Calculated properties

At the RPBE//rev-vdW-DF2 level, TaI2 on Si-terminated TaSi2(10-12) (remark: the same calculation in rev-vdW-DF2 missed its lab check; the surface itself rearranges) shows an energy of formation from Ta(s), HI(g) and H2(g) of -2.20 eV. At the DD-r2SCAN level, the V(Zr) defect in HfZrO4 (HZO) (space group Pc, no. 7) (total spin moment of 1 μB in the -1 charge state and 0 μB in the -2 charge state) shows a generalised configuration coordinate offset ΔQ between the -1 and -2 charge states of 2.81 amu^½ Å and a maximum atomic displacement between charge states -1 and -2 of 0.26 Å. According to r2SCAN-D4//ωB97X-D3(BJ), the reaction SnOF2(g) + e⁻ → SnOF⁻(g) + F(g) (remark: not checked against measurements) has a thermochemical reaction threshold ΔE(0 K) of 0.76 eV. According to vdW-DF2, HI adsorbed on bare Cu(111) (coverage 1.14 per nm², intact) (remark: the same calculation in r2SCAN+rVV10 missed its lab check; at best metastable, as a reacted form is lower in r2SCAN+rVV10) has an electronic adsorption energy ΔE_ads, exothermic negative of -0.21 eV. According to RPBE, Ta on Ti's site next to a vacancy of Ti in C54 TiSi2 (space group Fddd) (in the lowest form on its migration path) (remark: a rival form or path lies close; not checked against measurements) has an Ω_rel of -2.7 Å3. According to LAK on r2SCAN geometries, a Zn atom (bonded to 3 O and 1 H; to 4 O without the defect; 1.75 Å from the defect) at an O vacancy holding one H (charge +1; as H on metal; the missing O was bonded to 4 Zn; nearest metals Zn at 1.8 Å, Zn at 2.0 Å, Zn at 2.5 Å, Zn at 3.0 Å and Ga at 3.0 Å) in gallium zinc oxide (amorphous, 1 Ga per 2 Zn) (remark: such values missed their lab check; a learned potential made the glass) has a ⁶⁷Zn quadrupolar coupling constant C_Q of 5.6 MHz. According to transition-state theory on rev-vdW-DF2//r2SCAN+rVV10, the reaction [C5H7O2]* + Ru(tmm)(CO)3 → [C5H7O2]Ru(tmm)(CO)2* + CO (Ru(tmm)(CO)3 = tricarbonyl(trimethylenemethane)ruthenium) at a full inhibitor layer of acetylacetone (enol) (bound by Hacac + OH* → C5H7O2* + H2O; 3.3 per nm²), less one molecule per cell, on a-HfO2 slab with 6.7 surface OH per nm² (1.19 nm² surface unit cell, gas-phase pressure of 10 Pa) (remark: not checked against measurements; one patch of a glass that a learned potential made; with estimated vibrations) has an Arrhenius activation energy for product desorption into the gas phase at 250 °C of 0.10 eV and a lg(k_des/s⁻¹) for gaseous product desorption, T = 250 °C of 12.9. According to HSE06 on r2SCAN geometries, an O atom (bonded to 3 Ga; 2.63 Å from the defect) at an O vacancy holding one H (charge -1; as H on metal; the missing O was bonded to 2 In and 1 Ga; nearest metals Ga at 1.8 Å, In at 2.2 Å, Zn at 2.7 Å, Ga at 3.0 Å and In at 3.2 Å) in underdense amorphous InGaZnO4 of density 4.75 g/cm³ (remark: such values missed their lab check; a learned potential made the glass; it may ionize in a larger cell; metals trap two of the electrons, and in HSE06 such forms are almost never as stable as charge +1) has a ¹⁷O quadrupolar coupling constant C_Q of 6.12 MHz.